Simulation summary

With RPBE, we obtain for In on Ni's site in Ni (Fm-3m) a local magnetic moment on the solute atom of -0.1 Bohr magnetons and a change in total magnetic moment due to the defect of -2.2 Bohr magnetons.